Simulation summary

When Ta5W2Re2Sn (R-3m) is calculated with r²SCAN, the magnetic moment is 0.00 μ_B/atom.